{"formula": "niobium gallium carbide MAX phase", "case": "Au_Nb, on 1 of 16 sublattice sites", "xc": "r2SCAN", "average DOS within approximately ±0.4 eV of the Fermi level [states/eV per atom]": 0.394}
{"formula": "Ba2 F6 Ni1", "case": "(0001) film, ~9 Å thick, indexed on the ordered crystal's axes, outermost Ba replaced by Sr", "xc": "PBEsol", "mean nearest-neighbour (NN) spacing [Å]": 2.119, "thickness t measured between outermost atomic centres [Å]": 6.582, "distance from a substituted site to the nearest host atom in the film [Å]": 2.470}
{"formula": "(010) H1 Lu1 O1 Se1 surface", "sg": "#11", "case": "7.8-Å-thick slab", "xc": "AM05", "remark": "doubtful: it includes the strain energy of another functional's geometry", "specific surface energy [J/m2]": 0.7}
{"formula": "zinc aluminum telluride", "sg": "#111", "case": "Ga_Al, on 1 of 8 sublattice sites", "xc": "DD-r2SCANH", "theoretical largest E_g near the Fermi energy [eV]": 2.275, "theoretical occupied-unoccupied gap [eV]": 2.275}
{"formula": "LTO La2NiO4", "case": "Pb_La, x_Pb = 25%", "xc": "HSE06", "net spin magnetization integrated over the cell [μB]": 2.999, "highest spin moment of any atom [μB]": 1.470}
{"formula": "Hf1 P2 Sb2 Zr3", "sg": "#156", "case": "Vac_Hf (q = 0), 32-atom host supercell, chemical potentials taken from the elemental phases", "xc": "r2SCAN+SOC", "remark": "doubtful: it includes the strain energy of another functional's geometry", "defect formation energy [eV]": 3.3}
{"formula": "(001) C1 In2 Ti4 surface", "sg": "#141", "case": "6.4-Å-thick slab", "xc": "r2SCAN+rVV10", "average DOS within approximately ±0.2 eV of the Fermi level [states/eV per atom]": 0.889}
{"formula": "(110) Au1 Mg3 Zn2 surface", "sg": "#123", "case": "9.3-Å-thick slab", "xc": "BEEF-vdW", "specific surface energy [J/m2]": 0.8}
{"formula": "half-Heusler TiRhSb", "xc": "BEEF-vdW", "c44 [GPa]": 57.52, "ν (Hill average)": 0.327, "speed of sound (longitudinal, polycrystalline) [km/s]": 5.137, "S-wave velocity of the polycrystalline material [km/s]": 2.604, "θ_D from the mean sound velocity [K]": 323.1}
{"formula": "Zn7Se2Te5", "sg": "Cm", "case": "Bi substituting for Te (site 1 of 5), 1 in 15", "xc": "MACE-MPA-0 (machine-learned potential)", "energy of substitution [eV]": 1.5}
{"formula": "Ba1 Ge1 Rh1 Sr1", "sg": "#160", "case": "Vac_Ba (q = 0), 28-site supercell", "xc": "r2SCAN+SOC", "average DOS within approximately ±0.4 eV of the Fermi level [states/eV per atom]": 0.881}
{"formula": "Ni6Zn2Ge", "sg": "P-62m", "case": "(10-10) surface, 17.6 Å film", "xc": "r2SCAN+rVV10", "workfunction [eV]": 4.9}
{"formula": "Al3 Nb2 Rh1", "sg": "#194", "xc": "r2SCAN", "ΔH_f [eV atom⁻¹]": -0.7}
{"formula": "Re2 Se1 Te3", "sg": "#2", "case": "Re_i (q = 0), 36-site supercell", "xc": "r2SCAN+rVV10", "remark": "doubtful", "net spin magnetization integrated over the cell [μB]": 1, "highest spin moment of any atom [μB]": 0.481}
{"formula": "Pt4Cu3Sn", "sg": "I4/mmm", "xc": "HSE06", "remark": "doubtful: it includes the strain energy of another functional's geometry", "ΔH_f [eV atom⁻¹]": -0.4}
{"formula": "Ag3 Rb1 Te2", "sg": "#12", "xc": "PBEsol", "theoretical band gap [eV]": 1.4}